Within r²SCAN, hydrogen at an interstitial site (H_i) in tetragonal CaY4Bi4Te (I4/mmm) is found to have a change of the cell's net moment with one H atom added of 0.00 μB. CdAl4O7 (C2/c) was studied in HSE, where its calculated least direct gap equals 4.92 eV. A phosphorus-for-tellurium substitution (P_Te) in monoclinic Mg2CdBe2Te5 (P21) was studied in r²SCAN+rVV10, against HSE06's band edges, where its P's acceptor level above the valence-band top equals 0.54 eV and its defect's deepest level, from the nearer band edge equals 0.54 eV. Within r²SCAN, hexagonal Zr4W3Mo3Re2 (P-6m2) is found to have a density of 12.02 g/cm³, an energy above competing phases of 19 meV/atom, a cohesive energy of 6.76 eV/atom and a states at Fermi level of 0.53 per eV per atom. the monoclinic Na2Tl5Ag3Mg2Hg2S14(1 0 0) surface (P21) was studied in r²SCAN, where its surface energy equals 0.32 J/m2. monoclinic LiSr15(O2)16 (C2) was studied in r²SCAN0, where its density equals 4.65 g/cm³ and its energy above competing phases equals 30 meV/atom. Within r²SCAN, tetragonal TaWCoPb (P4/nmm) (remark: the magnetic order is undecided) is found to have a largest atomic moment of 1.28 μB, a magnetisation of 0.00 T, a size of the spin polarisation at Fermi level of 0.00 % and a lead of parallel spins over the best other order of -2 meV per magnetic atom. trigonal GaAl3P4 (P3m1) was studied in r²SCAN, where its volume equals 20.5 Å³/atom. Cs2HfSe3 (Cmcm) was studied in r²SCAN+rVV10, where its volume equals 36.4 Å³/atom. Within r²SCANh, monoclinic KNa11BiNb3O16 (Cm) is found to have a calculated band gap of 3.69 eV. cubic K5Ba3Bi4Zr4O24 (P-43m) was studied in r²SCAN, where its net moment equals 0.00 μB/atom. Within HSE, RaTiO3 (Pm-3m) is found to have a calculated band gap of 3.04 eV. Within r²SCAN, the monoclinic LiPr2SbO6(0 1 1) surface (P21/c) (another cut) (remark: perhaps lowered by a distortion) is found to have a surface energy of 1.31 J/m2. the monoclinic Ta6Ga2Ge9As(0 0 1) surface (C2) was studied in r²SCAN, where its work function equals 4.38 eV. Cd2NF (I41/amd) was studied in HSE06+D3, where its volume equals 14.1 Å³/atom. Within r²SCAN, the rhombohedral magnesium titanium phosphate(01-12) surface (R-3) is found to have a surface energy of 0.75 J/m2. A dilute O solute in CeThN2 (R-3m) was studied in r²SCAN, where its heat of solution of O on N's site equals -6.41 eV, its heat of solution of O on N's site at saturation equals -0.03 eV and its change of volume by one atom of O on N's site equals -1.2 Å³. monoclinic KFeAs2O7 (P21/c) (element: O, face: (0 0 1)) was studied in r²SCAN+U, where its energy of a vacancy of O in a face equals 1.28 eV. Within r²SCAN, tetragonal Mg4Rh5Hg2 (P4/mmm) is found to have an energy of formation of -0.30 eV/atom. Within r²SCAN+rVV10, NiAs-type rhodium monotelluride is found to have a shear modulus of 40 GPa and a Young's modulus of 111 GPa. Within r²SCAN, monoclinic ScZr5N8 (C2/m) is found to have a volume of 13.5 Å³/atom. Within r²SCAN, GaNb5O12 (Cmmm) is found to have a volume of 11.5 Å³/atom. Nb2O5 (C2/c) was studied in HSE, where its net moment equals 0.00 μB/atom. tetragonal Sc3Hf6Co8 (I4/mmm) was studied in r²SCAN, where its energy of formation equals -0.38 eV/atom. rhombohedral CaY3Ge3 (R3c) was studied in r²SCAN, where its net moment equals 0.00 μB/atom. Within r²SCAN, rhombohedral Zn15Os(CO3)16 (R-3) is found to have a density of 4.73 g/cm³, an energy above competing phases of 33 meV/atom and a cohesive energy of 5.12 eV/atom. CuPt-ordered InGaAs2 was studied in r²SCAN, where its energy of formation equals -0.39 eV/atom. Within RPA, on RPBE's structures, the rhombohedral CuGeAsTe(0001) surface (R3m) (remark: relaxed again to a volume 9% larger than its try's) is found to have an adsorption energy of CO in the RPA of -0.51 eV. hexagonal Bi2Ge3O9 (P63/m) was studied in r²SCANh, where its calculated band gap equals 4.56 eV. Within r²SCAN, monoclinic Zn24S23 (Cm) is found to have a volume of 19.5 Å³/atom. Within r²SCAN, Ta19Nb4Pb2 (P4/mmm) is found to have a shear modulus of 50 GPa and a Young's modulus of 136 GPa. orthorhombic CsCu6O8 (Cmmm) was studied in r²SCAN, where its shear modulus equals 21 GPa and its Young's modulus equals 57 GPa.